Calculated properties

With PBEsol, we obtain for the band of the bend of OH bonded to Si (mixed with the Si-O stretch of OH bonded to Si; the higher in wavenumber of 2 such; one mode per cell) at the reacting site after the step Hf-O-H* + SiCl4 → Hf-O-SiCl3* + HCl (earlier: HfCl4 binds at O-H and loses Cl as HCl, then H2O replaces the grafted group's Cl with OH, releasing HCl (three times)) on SiO2(101) (α-cristobalite, 4.9 single silanols/nm²) (cell area 1.6 nm²) (remark: not checked against measurements; another conformer than in r2SCAN+rVV10; a dipole slope is far from the other methods'; the product may have lower forms) an integrated IR absorption intensity per cell, polarised along the surface normal of 0.3 km/mol.